crystal & symmetry & case & method & remark & result \\
\hline
LaCo2Ga9 & P6/mmm & (30-31) surface, no spin & r²SCAN & - & surface energy γ 1.02 J/m^2 \\
rhombohedral Y3ScO6 & R-3, rhombohedral & - & r2SCAN+rVV10 & - & phonon thermal conductivity κ_ph in the direction where it is highest, from the Boltzmann equation with r2SCAN at 300 K 13.96 W/(m·K) \\
defect chalcopyrite HgIn2Te4 & I-4, tetragonal & wavelength: 670, thickness: 2500, diameter: 30, bias: 5, gap: HSE06, bands: semilocal, hole mobility: 15, shift: 0.8 & a device simulation on DFT inputs & with an input set by hand & hole mobility in the photodiode 15.0 cm² V⁻¹ s⁻¹ \\
monoclinic La(CN2)Cl & P21/m, monoclinic & - & r2SCANh & - & electronic part of the relative permittivity (ε_el) 4.23; lowest optical phonon frequency at Γ 76 cm⁻¹; wavenumber of the highest vibrational mode at the Brillouin zone center with TO–LO splitting 2207 cm⁻¹ \\
tetragonal VPd6Al & P4/mmm, tetragonal & gap: HSE06, wavelength: 365, period: 100, width: 30, height: 150 & PBEsol, with independent particles & - & n (film, λ = 365 nm) 1.73; 365 nm k value of the film 3.39 \\
B11 TiCu & - & - & r²SCAN & - & r2SCAN square-wire resistivity ρ (w = 8 nm, T = 300 K, any SOC correction included) 27.3 uOhm cm; r2SCAN Drude scattering time τ of electrons at 300 K, including any SOC correction 14.1 fs; Ziman resistivity ρ_e-ph at T = 77 K 2.31 uOhm cm; Drude plasma frequency from r2SCAN, SOC-corrected where applicable 4.32 eV; relative increase in electron-phonon resistivity with temperature at 300 K in r²SCAN (spin-orbit correction included, if any) 0.380 % per K; r2SCAN electrical resistivity anisotropy ratio (max/min, including any SOC correction) 1.57 \\
tetragonal Mg2HfZr2 & I4/mmm, tetragonal & - & r²SCAN & - & B_0 68 GPa \\
orthorhombic La2AlSi3 & Imm2, orthorhombic & - & r²SCAN & - & mean atomic volume 22.4 Å3/atom \\
PbMo6S8 Chevrel phase(01-12) & - & - & r²SCAN & - & work function φ 5.29 eV \\
triclinic Hg8Bi(011) & P-1, triclinic & - & r2SCAN+rVV10 & perhaps lowered by a distortion & surface energy γ 0.51 J/m^2 \\
KTmS2 & R-3m & - & the free ion's multiplets & - & theoretical free-ion effective moment per f ion at 300 K 7.6 μB \\
trigonal MgPd2In2 & P-3m1, trigonal & - & r²SCAN & - & hyperbolic bandwidth 0.00 eV; CIE 1976 a,b chroma 10; L* 71; color coordinate a* 0.00; b* -10; smallest eigenvalue of the plasma frequency tensor 6.50 eV \\
tetragonal Tb2CoGa8 & P4/mmm, tetragonal & - & r2SCAN, with independent particles & - & 193 nm k value of the film 2.38; n (film, λ = 193 nm) 1.25; absorber thickness for OD = 3 at λ = 193 nm 46 nm \\
spinel MgRh2O4 & Fd-3m & - & HSE06 & - & magnetic moment 0.00 μB/atom \\
tetragonal CaHo2Zn3(102) & P4/mmm, tetragonal & - & r²SCAN & - & work function φ 3.34 eV \\
CdP4 & P21/c & - & r²SCAN & - & E_f -0.14 eV per atom \\